DFT results

Crystal & Symmetry & Theory & Result \\
\hline
cubic BeCoFeV & F-43m, No. 216 & r2SCAN & electron density of states mass 7.2 m_e; effective density of conduction states at 300 K 4.8e+20 per cm³; distance to the next conduction band 0.00 eV; hole mass 0.45 m_e; hole density of states mass 1.1 m_e; effective density of valence states at 300 K 3e+19 per cm³ \\
monoclinic Cs₅F₃H₂ & C2/m, No. 12 & r²SCAN+rVV10 & electron density of states mass 1.1 m_e; effective density of conduction states at 300 K 2.8e+19 per cm³; distance to the next conduction band 0.25 eV; hole mass 5.5 m_e; hole density of states mass 7.3 m_e; effective density of valence states at 300 K 4.9e+20 per cm³ \\
rhombohedral Ag₃FrK₂P₂ & R-3m, No. 166 & r²SCAN+rVV10 & electron density of states mass 0.28 m_e; effective density of conduction states at 300 K 3.6e+18 per cm³; distance to the next conduction band 0.75 eV; hole mass 0.58 m_e; hole density of states mass 1.1 m_e; effective density of valence states at 300 K 3e+19 per cm³ \\
orthorhombic CaGeSe₂ & Pmn2₁, No. 31 & r²SCAN+rVV10 & electron density of states mass 1.9 m_e; effective density of conduction states at 300 K 6.6e+19 per cm³; distance to the next conduction band 0.00 eV; hole mass 0.41 m_e; hole density of states mass 1.6 m_e; effective density of valence states at 300 K 5e+19 per cm³ \\
monoclinic AgDyRaS₃ & C2/m, No. 12 & r²SCAN+rVV10 & electron density of states mass 0.50 m_e; effective density of conduction states at 300 K 9e+18 per cm³; distance to the next conduction band 0.55 eV; hole mass 0.78 m_e; hole density of states mass 1.2 m_e; effective density of valence states at 300 K 3.5e+19 per cm³ \\
SnIrTe & P21/c & r2SCAN & electron density of states mass 1.7 m_e; effective density of conduction states at 300 K 5.6e+19 per cm³; distance to the next conduction band 0.00 eV; hole mass 0.34 m_e; hole density of states mass 0.49 m_e; effective density of valence states at 300 K 8.5e+18 per cm³ \\
C9H14N4O4 & P21 & r²SCAN+rVV10 & electron density of states mass 8.4 m_e; effective density of conduction states at 300 K 6.2e+20 per cm³; distance to the next conduction band 0.10 eV; hole mass 20 m_e; hole density of states mass 14 m_e; effective density of valence states at 300 K 1.4e+21 per cm³ \\
trigonal Br₆CsPuSr & P-31c, No. 163 & r²SCAN+rVV10 & electron density of states mass 15 m_e; effective density of conduction states at 300 K 1.5e+21 per cm³; distance to the next conduction band of its spin 0.00 eV; distance to the conduction bottom of the other spin 1.68 eV; hole density of states mass 21 m_e; effective density of valence states at 300 K 2.5e+21 per cm³ \\
lacunar spinel AlMo₄S₈ & F-43m, No. 216 & r2SCAN & electron density of states mass 4.0 m_e; effective density of conduction states at 300 K 2e+20 per cm³; distance to the next conduction band of its spin 1.21 eV; distance to the conduction bottom of the other spin 1.05 eV; hole mass 4.7 m_e; hole density of states mass 5.1 m_e \\
trigonal CoLiS₂ & P-3m1, No. 164 & r2SCAN & electron density of states mass 3.6 m_e; effective density of conduction states at 300 K 1.7e+20 per cm³; distance to the next conduction band 0.02 eV; hole mass 1.5 m_e; hole density of states mass 7.4 m_e; effective density of valence states at 300 K 5e+20 per cm³ \\
rhombohedral BrSb₂Te & R-3m, No. 166 & r²SCAN+rVV10 & electron density of states mass 0.13 m_e; effective density of conduction states at 300 K 1.2e+18 per cm³; distance to the next conduction band 0.43 eV; hole mass 0.55 m_e; hole density of states mass 1.0 m_e; effective density of valence states at 300 K 2.5e+19 per cm³ \\
RbMg4Sb3 & P4/mmm & r²SCAN+rVV10 & electron density of states mass 0.39 m_e; effective density of conduction states at 300 K 6.1e+18 per cm³; distance to the next conduction band 0.86 eV; hole mass 0.65 m_e; hole density of states mass 1.6 m_e; effective density of valence states at 300 K 5.1e+19 per cm³ \\
monoclinic In₁₀Pb₆S₂₁ & C2/m, No. 12 & r2SCAN & electron density of states mass 0.64 m_e; effective density of conduction states at 300 K 1.3e+19 per cm³; distance to the next conduction band 0.02 eV; hole mass 1.8 m_e; hole density of states mass 2.2 m_e; effective density of valence states at 300 K 8.1e+19 per cm³ \\
monoclinic H₁₀N₆P₂S & P2₁/c, No. 14 & r²SCAN+rVV10 & electron density of states mass 0.47 m_e; effective density of conduction states at 300 K 8e+18 per cm³; distance to the next conduction band 0.72 eV; hole mass 5.3 m_e; hole density of states mass 5.7 m_e; effective density of valence states at 300 K 3.5e+20 per cm³ \\
monoclinic Al₂O₇Si₂ & C2/c, No. 15 & r2SCAN & electron density of states mass 0.44 m_e; effective density of conduction states at 300 K 7.3e+18 per cm³; distance to the next conduction band 2.10 eV; hole mass 4.2 m_e; hole density of states mass 5.6 m_e; effective density of valence states at 300 K 3.3e+20 per cm³ \\
rhombohedral CsH₉K₂Mg₃ & R-3m, No. 166 & r2SCAN & electron density of states mass 0.43 m_e; effective density of conduction states at 300 K 7e+18 per cm³; distance to the next conduction band 1.62 eV; hole mass 1.1 m_e; hole density of states mass 2.4 m_e; effective density of valence states at 300 K 9.4e+19 per cm³ \\
Ba2BeNpS5 & Cmc21 & r²SCAN+rVV10 & electron density of states mass 11 m_e; effective density of conduction states at 300 K 8.9e+20 per cm³; distance to the next conduction band of its spin 0.00 eV; hole mass 6.5 m_e; hole density of states mass 6.3 m_e; effective density of valence states at 300 K 4e+20 per cm³ \\
monoclinic KPbSe₂Tl & C2/m, No. 12 & r²SCAN+rVV10 & electron density of states mass 0.89 m_e; effective density of conduction states at 300 K 2.1e+19 per cm³; distance to the next conduction band 0.34 eV; hole mass 0.93 m_e; hole density of states mass 2.3 m_e; effective density of valence states at 300 K 8.8e+19 per cm³ \\
Ca(OH)Cl & P63mc & r2SCAN & electron density of states mass 0.43 m_e; effective density of conduction states at 300 K 7e+18 per cm³; distance to the next conduction band 0.70 eV; hole mass 3.1 m_e; hole density of states mass 5.2 m_e; effective density of valence states at 300 K 3e+20 per cm³ \\
orthorhombic CaCl₃H₄N & Pmc2₁, No. 26 & r2SCAN & electron density of states mass 0.45 m_e; effective density of conduction states at 300 K 7.6e+18 per cm³; distance to the next conduction band 0.49 eV; hole mass 3.6 m_e; hole density of states mass 8.1 m_e; effective density of valence states at 300 K 5.8e+20 per cm³ \\
triclinic C₁₆H₁₈NPS₂ & P-1, No. 2 & r²SCAN+rVV10 & electron density of states mass 8.1 m_e; effective density of conduction states at 300 K 5.8e+20 per cm³; distance to the next conduction band 0.00 eV; hole mass 9.9 m_e; hole density of states mass 7.6 m_e; effective density of valence states at 300 K 5.2e+20 per cm³ \\
K2Ac2NpS6 & C2/m & r²SCAN+rVV10 & electron density of states mass 8.8 m_e; effective density of conduction states at 300 K 6.6e+20 per cm³; distance to the next conduction band of its spin 0.00 eV; distance to the conduction bottom of the other spin 0.61 eV; hole mass 5.6 m_e; hole density of states mass 5.4 m_e \\
monoclinic Ba₂NpO₆Ta & C2/m, No. 12 & r2SCAN & electron density of states mass 1.6 m_e; effective density of conduction states at 300 K 5.1e+19 per cm³; distance to the next conduction band of its spin 0.06 eV; hole mass 18 m_e; hole density of states mass 20 m_e; effective density of valence states at 300 K 2.3e+21 per cm³ \\
triclinic C₂₀H₂₀Br₂CuN₄O₄ & P-1, No. 2 & r²SCAN+rVV10 & electron density of states mass 14 m_e; effective density of conduction states at 300 K 1.3e+21 per cm³; distance to the next conduction band of its spin 1.38 eV; hole density of states mass 13 m_e; effective density of valence states at 300 K 1.2e+21 per cm³; distance to the next valence band of its spin 0.61 eV \\
C9H21AuBr5P & Cc & r²SCAN+rVV10 & electron density of states mass 9.4 m_e; effective density of conduction states at 300 K 7.3e+20 per cm³; distance to the next conduction band 0.00 eV; hole mass 12 m_e; hole density of states mass 8.0 m_e; effective density of valence states at 300 K 5.7e+20 per cm³ \\
Fe2Mo2O7(SeO3)2·H2O & C2/c & r²SCAN+U & electron density of states mass 12 m_e; effective density of conduction states at 300 K 1e+21 per cm³; distance to the next conduction band of its spin 0.00 eV; hole mass 14 m_e; hole density of states mass 12 m_e; effective density of valence states at 300 K 1.1e+21 per cm³ \\
Cs2HgPo & Fm-3m & r²SCAN+rVV10 & electron density of states mass 1.4 m_e; effective density of conduction states at 300 K 4e+19 per cm³; distance to the next conduction band 0.98 eV; hole mass 1.4 m_e; hole density of states mass 5.5 m_e; effective density of valence states at 300 K 3.2e+20 per cm³ \\
C4H5N3I2 & P-1 & r²SCAN+rVV10 & electron density of states mass 2.7 m_e; effective density of conduction states at 300 K 1.1e+20 per cm³; distance to the next conduction band 0.00 eV; hole mass 3.9 m_e; hole density of states mass 6.2 m_e; effective density of valence states at 300 K 3.9e+20 per cm³ \\
monoclinic Cl₆MgNaTi & C2/c, No. 15 & r²SCAN+U & electron density of states mass 6.2 m_e; effective density of conduction states at 300 K 3.9e+20 per cm³; distance to the next conduction band of its spin 0.00 eV; distance to the conduction bottom of the other spin 0.65 eV; hole mass 8.1 m_e; hole density of states mass 4.3 m_e \\
Cs2(O2)Br & C2/m & r²SCAN+rVV10 & electron density of states mass 19 m_e; effective density of conduction states at 300 K 2.1e+21 per cm³; distance to the next conduction band of its spin 2.36 eV; hole mass 12 m_e; hole density of states mass 9.2 m_e; effective density of valence states at 300 K 7.1e+20 per cm³ \\
cubic Ag₃S₄Ta & P-43m, No. 215 & r²SCAN+rVV10 & electron density of states mass 0.57 m_e; effective density of conduction states at 300 K 1.1e+19 per cm³; distance to the next conduction band 0.49 eV; hole mass 0.83 m_e; hole density of states mass 2.2 m_e; effective density of valence states at 300 K 8.1e+19 per cm³ \\
rhombohedral AcBr₆In₂Na & R3, No. 146 & r²SCAN+rVV10 & electron density of states mass 3.7 m_e; effective density of conduction states at 300 K 1.8e+20 per cm³; distance to the next conduction band 0.13 eV; hole mass 4.5 m_e; hole density of states mass 6.0 m_e; effective density of valence states at 300 K 3.7e+20 per cm³ \\